Calculated properties

| crystal | symmetry | case | functional | remark | ΔE_sub [eV] |
|---|---|---|---|---|---|
| Mg2Pt9Ag | P4/mmm | Li substituting for Mg, 1 in 4 | rev-vdW-DF2 | doubtful: it includes the strain energy of another functional's geometry | 0.85 |
| D022 TaPd3 | I4/mmm | As substituting for Ta, 1 in 9 | HSE06 | - | 1.12 |
| Ni2Ge | P63/mmc | As substituting for Ge, 1 in 12 | PBEsol | - | 0.41 |
| tetragonal lanthanum vanadate | I4₁/amd, #141 | point defect Na_{V}, 1 in every 6 substituted | r2SCAN+rVV10 | - | 9.90 |
| beta-HgS | F-43m | Ge substituting for Hg, 1 in 16 | vdW-DF3-opt2 | - | 0.40 |
| W₄S₇Te | Pm, #6 | point defect Br_{S} (site 6 of 7), 1 in every 28 substituted | HSE06+D3(BJ) | doubtful: a missing or small moment may come from starting with too little spin, or none | 2.34 |
| Hf₃N₂O₃ | Cmc2₁, #36 | point defect P_{N} (3-fold site), 1 in every 8 substituted | r2SCAN+D3(BJ) | doubtful: it includes the strain energy of another functional's geometry | 2.82 |
| BiAgLa₂ | P4/mmm, #123 | point defect Cd_{Ag}, 1 in every 8 substituted | MACE-MPA-0 (machine-learned potential) | - | -0.10 |
| hexagonal GeSb4Te7 | P-3m1 | Mg substituting for Sb (site 1 of 2), 1 in 16 | rVV10 | - | -1.10 |
| AlTa₂C MAX phase | - | point defect In_{Ta}, 1 in every 16 substituted | r2SCAN+SOC | - | 3.62 |
| D019 SnTi₃ | P6₃/mmc, #194 | point defect In_{Sn}, 1 in every 6 substituted | vdW-DF | doubtful: it includes the strain energy of another functional's geometry | 0.53 |
| Sn₂GeSi₂ | P1, #1 | point defect Ga_{Sn} (site 2 of 4), 1 in every 12 substituted | HSE06 | doubtful: it includes the strain energy of another functional's geometry | 0.30 |
| Pt₂Si₃ | P6₃/mmc, #194 | point defect Ga_{Si} (6-fold site), 1 in every 24 substituted | PET-OMAD-S (machine-learned potential) | - | -0.29 |
| Ta2NbWSe8 | Pmm2 | N substituting for Se (next to 1 Ta and 2 W), 1 in 16 | rev-vdW-DF2 | doubtful: it includes the strain energy of another functional's geometry | 0.63 |
| A15 PtTi₃ | - | point defect Ca_{Ti}, 1 in every 24 substituted | r2SCAN+SOC | doubtful: it includes the strain energy of another functional's geometry | 2.78 |
| CoMgGe | P4/nmm, #129 | point defect Ir_{Co}, 1 in every 8 substituted | MS-PBEl | doubtful: it includes the strain energy of another functional's geometry | -0.44 |